Crystal	Symmetry	System	Functional	Remark	Result
Mn$_{6}$BSi$_{2}$	P-62m, no. 189	ferromagnetic configuration	PBEsol	-	n(589 nm) 2.941; n(193 nm) 2.110; extinction coefficient κ (λ = 193 nm) 2.058
Ti$_{3}$FeRh$_{2}$	P4/mmm, no. 123	-	PBEsol	doubtful: two programs disagree under PBEsol	n(589 nm) 3.781; extinction coefficient κ (λ = 193 nm) 2.517
NiPt$_{3}$Si$_{8}$	Pm-3m, no. 221	+1.2% biaxial strain parallel to (110)	r²SCAN	doubtful	n(589 nm) 3.545; extinction coefficient κ (λ = 589 nm) 1.668
YPd$_{5}$Se	P4/mmm, no. 123	-	PBEsol	doubtful	n(589 nm) 3.055; extinction coefficient κ (λ = 589 nm) 3.254